We ran LDA on r2SCAN+rVV10 geometries on a free-standing (001) film of 6 cation layers cut from polar orthorhombic (Pca21) ZrO2 (polar axis c, with 1 H2O taken up on each face and 1 × (H⁺ taken off on the positive face and H⁺ added on the negative face) per 27 Å² cell) (remark: not checked against measurements; rough, as the bare film leaves this phase) and found that its reaction energy per cell of the bare film taking up H2O (negative when exothermic) is -3.604 eV. When a free-standing (001) film of 6 cation layers cut from polar orthorhombic (Pca21) Hf0.5Zr0.5O2 (polar axis c, Hf and Zr in alternate planes, with 1 HCl taken up on each face per 26 Å² cell, faces named by its polarization as cut) is calculated with r2SCAN+rVV10 (remark: not checked against measurements; the film left that phase as it relaxed, and what it became depends on the search; rough, as the bare film leaves this phase), the total-energy change on adsorption per HCl added to the pristine slab (negative if stabilizing) is -2.141 eV.